Computed values

We ran DD-PBE0 on HSE06 geometries on Si-site Co (Co_Si) in disilicon dinitride oxide (space group Cmc21) (charge -1, spin 2, about C1 symmetry, nucleus: N with 2 Si at 1.68 Å and 1 Co at 1.88 Å, 1.88 Å from the atom with the most spin, mean of 2 alike) and found that its isotropic ¹⁴N hyperfine coupling a is 8.29 MHz, its axial ¹⁴N hyperfine coupling b (A∥ = a + 2b) is -1.19 MHz, its quadrupole coupling eQVzz/h of ¹⁴N is -1.37 MHz and its net spin on the atom (in its Voronoi cell) is 0.173 electrons.

When the N–vacancy complex (N_C–V_Si) in zinc-blende silicon carbide (3C polytype, charge -1, spin 1, about C3v symmetry, nucleus: N with 3 Si at 1.77 Å, part of the defect, 3.43 Å from the atom with the most spin) is calculated with PBEsol on HSE06 geometries, the isotropic ¹⁴N hyperfine coupling a is -0.94 MHz, the axial ¹⁴N hyperfine coupling b (A∥ = a + 2b) is -0.03 MHz, the quadrupole coupling eQVzz/h of ¹⁴N is -2.66 MHz and the net spin on the atom (in its Voronoi cell) is 0.006 electrons.

When the Be–Hf complex (Be_Al–Hf_Al) in wurtzite aluminum nitride (space group P63mc) (charge -1, spin 1/2, about C1 symmetry, nucleus: N with 4 Al at 1.87 to 1.90 Å, 3.5 Å from the atom with the most spin) is calculated with r2SCAN on HSE06 geometries (remark: in a test radical the isotropic part was over 25% off the all-electron value), the isotropic ¹⁴N hyperfine coupling a is 21.9 MHz and the axial ¹⁴N hyperfine coupling b (A∥ = a + 2b) is 1.41 MHz.

When the N–vacancy complex (N_B–V_B) in h-boron nitride (at the measured lattice, charge +1, spin 1, about C2v symmetry, nucleus: N with 1 N at 1.36 Å and 2 B at 1.44 to 1.45 Å, 1.36 Å from the atom with the most spin, mean of 2 alike) is calculated with r2SCAN on HSE06 geometries (remark: in a test radical the isotropic part was over 25% off the all-electron value), the isotropic ¹⁴N hyperfine coupling a is 0.65 MHz and the axial ¹⁴N hyperfine coupling b (A∥ = a + 2b) is 2.64 MHz.

We ran r2SCAN on HSE06 geometries on Mg on Ga's site next to N on O's site in β-Ga2O3 (space group C2/m) (charge +3, spin 1/2, on the O site with 3 Ga at a mean 1.91 Å and the Ga site with 6 O at a mean 2.00 Å, about C1 symmetry, nucleus: N with 2 O at 1.34 Å and 1 Ga at 2.17 Å, part of the defect and with the most spin) (remark: in a test radical the isotropic part was over 25% off the all-electron value) and found that its isotropic ¹⁴N hyperfine coupling a is 60.7 MHz and its axial ¹⁴N hyperfine coupling b (A∥ = a + 2b) is 38.4 MHz.

We ran PBEsol on HSE06 geometries on the Al–Ti complex (Al_Si–Ti_Si) in β-silicon nitride (space group P63/m) (charge 0, spin 1/2, about C1 symmetry, nucleus: N with 3 Si at 1.74 to 1.76 Å, 2.8 Å from the atom with the most spin) and found that its isotropic ¹⁴N hyperfine coupling a is 4.59 MHz, its axial ¹⁴N hyperfine coupling b (A∥ = a + 2b) is 5.45 MHz, its quadrupole coupling eQVzz/h of ¹⁴N is -1.31 MHz and its net spin on the atom (in its Voronoi cell) is 0.105 electrons.

We ran HSE06 on Nb on Ga's site in wurtzite GaN (space group P63mc) (charge 0, spin 1, about C3v symmetry, nucleus: N with 4 Ga at 1.94 to 1.96 Å, 5.07 Å from the atom with the most spin, mean of 3 alike) and found that its isotropic ¹⁴N hyperfine coupling a is 1.06 MHz, its axial ¹⁴N hyperfine coupling b (A∥ = a + 2b) is 0.10 MHz, its quadrupole coupling eQVzz/h of ¹⁴N is -0.04 MHz, its net spin on the atom (in its Voronoi cell) is 0.003 electrons, its net s spin on the atom (in its PAW sphere) is 0.001 electrons and its net p spin on the atom (in its PAW sphere) is 0.002 electrons.

We ran DD-PBE0 on HSE06 geometries on the Mg–N complex (Mg_Hf–N_O) in hafnium oxide (space group Pca21) (charge +2, spin 1/2, on the O site with 3 Hf at a mean 2.10 Å, about C1 symmetry, nucleus: N with 2 O at 1.34 to 1.36 Å, 1 Mg at 2.29 Å and 1 Hf at 2.31 Å, part of the defect and with the most spin) (remark: the electron may be partly the host's own) and found that its isotropic ¹⁴N hyperfine coupling a is 33.2 MHz, its axial ¹⁴N hyperfine coupling b (A∥ = a + 2b) is 36.2 MHz, its quadrupole coupling eQVzz/h of ¹⁴N is 4.68 MHz and its net spin on the atom (in its Voronoi cell) is 0.589 electrons.

When interstitial N in wurtzite ZnO (space group P63mc) (charge 0, spin 1/2, about Cs symmetry, nucleus: N with 1 O at 1.36 Å and 2 Zn at 1.93 to 1.94 Å, part of the defect and with the most spin) is calculated with r2SCAN on HSE06 geometries (remark: in a test radical the isotropic part was over 25% off the all-electron value), the isotropic ¹⁴N hyperfine coupling a is 56.3 MHz and the axial ¹⁴N hyperfine coupling b (A∥ = a + 2b) is 38.3 MHz.

When Al on La's site next to N on O's site in hexagonal La2O3 (space group P-3m1) (charge 0, spin 1/2, on the O site with 6 La at a mean 2.73 Å, about Cs symmetry, nucleus: N with 5 La at 2.43 to 2.75 Å, part of the defect and with the most spin) is calculated with HSE06 (remark: this charge is never the stable one), the isotropic ¹⁴N hyperfine coupling a is 16.6 MHz, the axial ¹⁴N hyperfine coupling b (A∥ = a + 2b) is 36.8 MHz, the quadrupole coupling eQVzz/h of ¹⁴N is 5.75 MHz, the field-gradient asymmetry η is 0.02, the net spin on the atom (in its Voronoi cell) is 0.884 electrons and the net s spin on the atom (in its PAW sphere) is 0.017 electrons.